{"compound": "hexagonal LiBaP", "space_group": "P-6m2", "system": "Sc dopant on a Ba site, substitution level 1/8", "method": "r2SCAN", "calculated width of the largest electronic gap close to EF [eV]": 0.777, "calculated energy separation between the highest filled and lowest empty states [eV]": 0.000}
{"compound": "monoclinic Sc3Ni8Sn", "space_group": "Cm", "system": "neutral Sc-on-Ni antisite defect (site 2 of 4), 36-atom supercell, elemental reference states", "method": "LDA", "remark": "doubtful: it includes the strain energy of another functional's geometry", "formation energy [eV]": 0.72}